* the reaction AlClI* → AlCl* + I* on Al-terminated Ni2Al3(10-11): RPBE//rev-vdW-DF2 (remark: this method puts whole depositions too far uphill) reaction energy E_rxn, non-interacting separate adsorbates -0.69 eV
* H2 adsorbed on (111)-oriented, Ni/Si-terminated NiSi after prior adsorption of 6.9 Cl atoms per nm², slab area 1.16 × 10⁻¹⁴ cm² per cell: rev-vdW-DF2 (remark: this method missed its lab check on clean surfaces) chemisorption or physisorption energy (negative if bound) -0.08 eV, adsorption energy relative to that on the clean surface (positive = destabilized) -0.01 eV
* Si(001)/SiO2/Hf0.5Zr0.5O2 stack, O atom (bonded to 3 Zr at 2.04 to 2.48 Å; 2.4 Å from the defect's centre; 3.7 Å into the amorphous Hf0.5Zr0.5O2 from the SiO2/Hf0.5Zr0.5O2 interface nearest the channel's lower face) at an O vacancy (charge 0; 2.8 Å into the amorphous Hf0.5Zr0.5O2 from the SiO2/Hf0.5Zr0.5O2 interface nearest the channel's lower face) in a stack: PBEsol ΔSCF on HSE06 geometries (remark: atoms' shifts narrowly missed their lab check; one small model of the interface; a final state kept from drawing electrons into an empty level; includes this model's interface dipole) O 1s BE shift vs. the mean BE inside defect-free a-SiO2 on the channel's top surface -1.66 eV, initial-state term of the O 1s binding-energy shift relative to the average line in the amorphous SiO2 on the channel's top face without the defect 0.05 eV, O 1s shift, final-state (screening) part, relative to the mean line inside the defect-free amorphous SiO2 on the upper face of the channel -1.71 eV
* surface reaction Ta(CH3)3Cl2* + Al* ⟶ Ta(CH3)3Cl* + AlCl* over Al-terminated Al3Ta(110) with 17.2 nm⁻² of preadsorbed Al, slab area 1.4 × 10⁻¹⁴ cm² per cell: harmonic transition-state theory on r²SCAN+rVV10//rev-vdW-DF2 (remark: the same calculation in rev-vdW-DF2 missed its lab check on clean surfaces' barriers; a lower path, on which other bonds change too, may exist; may be too fast, as any rise to the separated fragments isn't counted) base-10 logarithm of the per-site forward rate constant in s⁻¹ at 200 °C and unit coverages 6.6, base-10 logarithm of the per-site forward rate constant in s⁻¹ at 300 °C and unit coverages 7.4, base-10 logarithm of the per-site forward rate constant in s⁻¹ at 400 °C and unit coverages 8.0
* C (Fd-3m), B on C's site next to interstitial H, net spin 1 μB at charge -1 and 0 μB at charge -2: r²SCAN (remark: the pair isn't bound at some charges; one charge would lose its carrier to a band; such values missed their lab check) relaxation energy in charge state -1, from the equilibrium geometry of charge state -2 0.13 eV, Huang–Rhys factor S for relaxation in charge state -1 from the geometry of charge state -2 1.1, ħω_eff, charge state q = -1, along the -1/-2 configuration coordinate 118 meV, relaxation energy in charge state -2, from the equilibrium geometry of charge state -1 0.14 eV, Huang–Rhys factor S for relaxation in charge state -2 from the geometry of charge state -1 1.2, ħω_eff, charge state q = -2, along the -1/-2 configuration coordinate 114 meV
* α-quartz SiO2 (P3221), C on Si's site next to Zr on Si's site, charge -1, spin 1/2, about C1 symmetry, nucleus: O with 2 Si at 1.60 Å, 2.72 Å from the atom with the most spin: r²SCAN on HSE06 geometries (remark: a lower, rearranged state exists) ¹⁷O quadrupole coupling constant -5.07 MHz, Voronoi spin population of the atom 0.023 electrons
* zinc-blende ZnSe (F-43m, cubic), point defect Ba(Zn), chemical potentials referenced to the elemental phases: rev-vdW-DF2 with HSE06 band edges (remark: not converged with the cell's size; not checked against measurements) formation energy for EF in the middle of the band gap -0.64 eV, favored charge state for the Fermi level at the gap center 0.00 e
* H_i near the a-Y2O3/a-SiO2 interface, depth 5.6 Å in amorphous Y2O3 measured from interface 2, bonds to 1 O and 1 Y in the +1 charge state and to 4 Y in the -2 state: HSE (remark: one site in one model; the H stays a proton, with its electrons on the stack's own atoms; its depth differs with its charge; this method missed its lab check) effective correlation energy U_eff at charge state 0 -2.06 eV, effective correlation energy U_eff at charge state -1 3.60 eV